WC predicts that cubic K₂PdH₆ in Fm3̄m, #225 has a computed band-gap energy of 3.35 eV.
DFT-HSE06 predicts that trigonal KAsSeO₆ in P312, #149 has a computed band-gap energy of 4.97 eV.
DFT-HSE06 predicts that monoclinic hafnia (HfO₂) in C2/m, #12 has a computed band-gap energy of 6.25 eV. Measurements on HfO2 (phase not stated) find a band gap of 5.8 eV.
DFT-PBEsol gives a (010)-oriented surface of monoclinic Rb₂AgCl₇ in C2/m, #12 (13.7 Å thick film) a computed band-gap energy of 0.77 eV.
r2SCAN50 gives monoclinic Cd₂Hg₂MgZn₅Se₁₀ in Pm, #6 a computed band-gap energy of 3.58 eV.
DFT-HSE06 predicts that tetragonal IrPd₃ in I4/mmm, #139 has a computed band-gap energy of 0.00 eV.
DFT-HSE06 gives a (101)-oriented surface of tetragonal Sc₂BiO₂ in I4/mmm, #139 (7.0 Å thick film) a computed band-gap energy of 0.00 eV.
HISS predicts that a (101)-oriented surface of tetragonal HfTa₄Nb₅ in P4/mmm, #123 (9.7 Å thick film) has a computed band-gap energy of 0.00 eV.
HSE12 gives a (110)-oriented surface of tetragonal MoNiAu₂ in P4mm, #99 (3.9 Å thick film) a computed band-gap energy of 0.00 eV.
DFT-HSE06 predicts that Li2PbSnS2Se2 in P2 has a computed band-gap energy of 2.48 eV.
PBEsol+DMFT predicts that Mn2Fe3Al3 in Immm has a computed band-gap energy of 0.00 eV.
DFT-r2SCAN predicts that a (112̄0)-oriented surface of trigonal HfTi₂SiC₄ in P3m1, #156 (8.4 Å thick film) has a computed band-gap energy of 0.97 eV.
DFT-HSE06 gives a thin film exposing the (110) face of Ni₂AgSi (~8 Å thick, indexed on the ordered crystal's axes, outermost Ag replaced by Cu) a computed band-gap energy of 0.00 eV.
DFT-HSE06 gives trigonal Y₃PTe₂ in P3̄m1, #164 a computed band-gap energy of 0.00 eV.
rev-vdW-DF2 predicts that monoclinic diphosphorus triselenide (P₂Se₃) in P2₁/c, #14 (remark: doubtful: it relaxed to a cell whose proportions differ from the given one's by over 8%) has a computed band-gap energy of 1.39 eV.
DFT-HSE06 predicts that a (110)-oriented surface of tetragonal RbK₂H₂F in I4/mmm, #139 (11.2 Å thick film) has a computed band-gap energy of 3.70 eV.
HISS predicts that a (100)-oriented surface of tetragonal K₃OBr in P4/mbm, #127 (10.9 Å thick film) has a computed band-gap energy of 2.04 eV.
DFT (LDA) predicts that Mg12S10TeSe in C2 has a computed band-gap energy of 2.30 eV.
DFT-HSE06 predicts that a (100) film of SrS3 (about 13 Å thick) has a computed band-gap energy of 2.34 eV.
HSE12s predicts that a (0001)-oriented surface of rhombohedral Au₂AgZn₄ in R3̄m, #166 (13.8 Å thick film) has a computed band-gap energy of 0.00 eV.
r2SCAN+rVV10 gives a (101̄0)-oriented surface of hexagonal Ti₂CoGa₃ in P6₃/mmc, #194 (13.0 Å thick film) a computed band-gap energy of 0.00 eV.
DFT-HSE06 predicts that a (100)-oriented surface of tetragonal Ir₈Co in I4/mmm, #139 (8.0 Å thick film) has a computed band-gap energy of 0.00 eV.
DFT-r2SCAN predicts that tetragonal CoPtNiCuAl₄ in I4mm, #107 has a computed band-gap energy of 0.00 eV.
DFT-HSE06 predicts that a (001)-oriented surface of cubic TaGe in P2₁3, #198 (10.2 Å thick film) has a computed band-gap energy of 0.00 eV.